First-principles data

compound & space group & theory & remark & result \\
\hline
In2GaAlS5O & Cm & DFT-PBEsol & doubtful & hole mass (harmonic mean over directions) 0.662 m_e \\
TiPbO$_2$S & P4/mmm & PET-OMat-S (machine-learned potential) & - & volume 15.7 Å³/atom \\